{"formula": "thortveitite-type O7V2Zn2", "xc": "r2SCAN+U", "magnetic moment [μB per atom]": 0.00}
{"formula": "Ag4GeIn4Te16Zn7", "sg": "I-4", "xc": "HSEsol", "magnetic moment [μB per atom]": 0.00}